DFT results

Ga$_{3}$Mg$_{2}$Pd [Pmm2, orthorhombic]
functional: PET-OMat-S (machine-learned potential)
ΔE$_{f}$: -0.3 eV/atom

HfMoTaW [F$\bar{4}$3m, cubic]
functional: LDA
ΔE$_{f}$: -0.1 eV/atom

ordered Hg$_{0.2}$Zn$_{0.8}$Te [I$\bar{4}$m2, tetragonal]
functional: SevenNet-0 (machine-learned potential)
ΔE$_{f}$: -0.4 eV/atom

AlGa$_{2}$Na$_{3}$O$_{6}$ [C2/m, monoclinic]
functional: GGA-PBEsol
ΔE$_{f}$: -2.1 eV/atom

CaI$_{4}$Li$_{2}$ [C2/m, monoclinic]
functional: MS2
remark: doubtful: it includes the strain energy of another functional's geometry
ΔE$_{f}$: -1.6 eV/atom

C$_{3}$SiTaW [P3m1, trigonal]
functional: LDA
remark: doubtful: it includes the strain energy of another functional's geometry
ΔE$_{f}$: 0.2 eV/atom

BeCdS$_{2}$Se$_{3}$TeZn$_{4}$ [P1, triclinic]
functional: LDA
remark: doubtful: it includes the strain energy of another functional's geometry
ΔE$_{f}$: -0.6 eV/atom

NbSi$_{8}$W$_{3}$ [P4/mmm, tetragonal]
functional: GGA-PBEsol
ΔE$_{f}$: -0.5 eV/atom